Within rev-vdW-DF2, the reaction Ni(tmeda)Cl2(g) + 2 SiH2I2(g) → NiSi(s) + tmeda(g) + SiCl2(g) + 2 H2(g) + 2 I2(g) (tmeda: tetramethylethylenediamine) (remark: this method missed its lab check, putting depositions too far uphill) is found to have a reaction energy (electronic) of 1.94 eV, a thermodynamic driving force as ΔG of reaction at 200 °C, each gas at 1 bar of -0.20 eV, a thermodynamic driving force as ΔG of reaction at 300 °C, each gas at 1 bar of -0.59 eV and a thermodynamic driving force as ΔG of reaction at 400 °C, each gas at 1 bar of -0.98 eV.
Within transition-state theory on r2SCAN+rVV10 (no better than guessing on published processes), the initial uptake of (benzene)(1,3-cyclohexadiene)ruthenium after the inhibitor acetylacetone (enol) (100 Pa; a layer with a one-molecule gap in each cell wherever it stays) on bare TiN(100) versus amorphous SiO2 with 4.1 OH per nm² (precursor at 10 Pa) (remark: this method missed its lab check on sticking probabilities; first steps on ideal surfaces, not a film's selectivity; one patch of a glass that a learned potential made; the limits are for a further step that takes 1 s or no time; the slab has a lower form; this approach missed its lab check on selectivity; uptake on SiO2 may be too low; uptake on TiN(100) is rough) is found to have a lower bound of log10 of the TiN(100)-to-SiO2 uptake-rate ratio at 150 °C of -19.2, a lower bound of log10 of the TiN(100)-to-SiO2 uptake-rate ratio at 250 °C of -17.7, a lower bound of log10 of the TiN(100)-to-SiO2 uptake-rate ratio at 350 °C of -16.7, an upper limit of log10 of the uptake rate on TiN(100) over that on SiO2 at 150 °C of -11.3, an upper limit of log10 of the uptake rate on TiN(100) over that on SiO2 at 250 °C of -6.4 and an upper limit of log10 of the uptake rate on TiN(100) over that on SiO2 at 350 °C of -3.1.
the reaction Al(C2H5)2Cl* → Al(C2H5)2* + Cl* on Al/Ni-terminated NiAl(110) was studied in harmonic transition-state theory on RPBE//rev-vdW-DF2 (remark: no saddle was found on the path), where its 200 °C forward rate constant, log10(k/s⁻¹) equals 10.0, its 300 °C forward rate constant, log10(k/s⁻¹) equals 10.7, its 400 °C forward rate constant, log10(k/s⁻¹) equals 11.2, its log10 of the reverse rate coefficient in s⁻¹ per surface site at 300 °C, for unit coverages of the reacting species equals 12.2 and its log10 of the reaction probability per gas-surface collision at 300 °C equals -5.3.
Within rev-vdW-DF2, the surface step CH3N(CH2)CH2* + O* → CH3N(CH)CH2* + OH* on the (110) face of molybdenum (remark: this method missed its lab check) is found to have an Ea relative to separately adsorbed reactants of 1.32 eV.
wurtzite GaN with B on 16.7% of the cation sites ((0001) film at -2% biaxial strain, one quasi-random Ga40B8N48 cell, uniform polarization reversal through the layered hexagonal structure) was studied in r2SCAN+rVV10, where its spontaneous polarization Ps (half the switched charge along c) equals 149.4 μC/cm², its mean anion displacement between the two polarization states, relative to the cations equals 1.284 angstrom and its path-averaged Z* per anion equals -2.90 e.
AlN, layered hexagonal, buckling suppressed by constraint, Y dopant on 25% of cation sites (stress-free, one quasi-random Al36Y12N48 cell) was studied in r2SCAN meta-GGA (remark: not checked against measurements), where its cell length a equals 3.459 angstrom and its unit-cell parameter c equals 4.477 angstrom.
the gas-phase reaction SiCl3(OiPr) → SiCl3 + OiPr was studied in r2SCAN-D4//PBE0-D3(BJ) (remark: not checked against measurements), where its BDE_298 equals 462.8 kJ/mol.
Within scalar-relativistic r2SCAN, a single gas-phase pair of neutral Mn and Te atoms (lowest electronic state found, positive if the Te end is positive) is found to have a net electric dipole at a pair distance of 0.3 Å of 2.04 D, a net electric dipole at a pair distance of 0.35 Å of 0.75 D, a net electric dipole at a pair distance of 0.4 Å of 0.97 D, a net electric dipole at a pair distance of 0.45 Å of -1.08 D, a net electric dipole at a pair distance of 0.5 Å of -1.42 D and a net electric dipole at a pair distance of 0.6 Å of -1.70 D.
the reaction HF* + O* → OH* + F* on Al-terminated θ-CuAl2(001) was studied in harmonic transition-state theory on optB88-vdW//rev-vdW-DF2 (remark: the same calculation in rev-vdW-DF2 missed its lab check on barriers), where its log10 of the reverse rate coefficient in s⁻¹ per surface site at 300 °C, for unit coverages of the reacting species equals 0.7.
the reaction Pt(cod)* → Pt(cyclo[CH2CH2CHCHCH2CHCHCH])* + H* on Si-terminated PtSi(011) (axes b < a < c) (cod: 1,5-cyclooctadiene) was studied in harmonic transition-state theory on r2SCAN+rVV10//rev-vdW-DF2 (remark: the same calculation in rev-vdW-DF2 missed its lab check on barriers), where its 200 °C forward rate constant, log10(k/s⁻¹) equals 1.1, its 300 °C forward rate constant, log10(k/s⁻¹) equals 3.0, its 400 °C forward rate constant, log10(k/s⁻¹) equals 4.4 and its log10 of the reverse rate coefficient in s⁻¹ per surface site at 300 °C, for unit coverages of the reacting species equals -3.7.
a 4-layer stack of InSe in AbbA BccB CaaC BccB stacking (sites lettered from the bottom, anions in capitals) was studied in optB86b-vdW (remark: not checked against measurements), where its atom-averaged electrostatic potential of layer 2 minus that of layer 1 (counting from the bottom) equals 10.2 mV, its atom-averaged electrostatic potential of layer 3 minus that of layer 2 (counting from the bottom) equals -9.4 mV and its atom-averaged electrostatic potential of layer 4 minus that of layer 3 (counting from the bottom) equals -8.2 mV.
Within rev-vdW-DF2, a bilayer of WSSe (S-W-Se from the bottom) on MoSSe (S-Mo-Se from the bottom) in AbA CaC stacking (sites lettered from the bottom, anions in capitals, strained to a common lattice) (remark: not checked against measurements; sensitive to the choice of valence shells) is found to have an energy measured from that of the AbA BcB registry of 6.60 meV per unit cell and a vertical distance between the nearest atomic planes of adjacent layers of 3.134 angstrom.
Within LAK on r2SCAN geometries, a Ga atom (bonded to 5 O; to 6 O without the defect; 2.22 Å from the defect) at an O vacancy holding one H (charge -1; as H on metal; the missing O was bonded to 2 Ga and 1 Zn; nearest metals Zn at 1.2 Å, Ga at 1.8 Å, Ga at 2.2 Å, Zn at 3.1 Å and Zn at 3.6 Å) in amorphous InGaZnO_x (In/Ga/Zn molar ratio 1/3/2) (remark: such values missed their lab check; a learned potential made the glass; metals trap two of the electrons, and in HSE06 such forms are almost never as stable as charge +1; includes a lasting rearrangement of the glass) is found to have a C_Q(⁷¹Ga) of -11.1 MHz.
Within rev-vdW-DF2, the reaction Ta(Cp)* → Ta(cyclo[CCHCHCHCH])* + H* on N-terminated ε-TaN(10-11) (remark: this method missed its lab check) is found to have an activation barrier relative to the adsorbed reactant of 0.62 eV.
The (111) ESF in AlP (F-43m) was studied in r2SCAN meta-GGA, where its normal displacement across the fault (positive for expansion) equals 0.018 angstrom and its electron potential-energy step across the fault, towards the cation face equals 0.066 eV.
Within CCSD(T)//ωB97X-D3(BJ), the gas-phase dissociative electron attachment e⁻ + SiI(OMe) → SiI + OCH3⁻ (remark: not checked against measurements) is found to have a 0 K thermochemical threshold energy of 3.13 eV.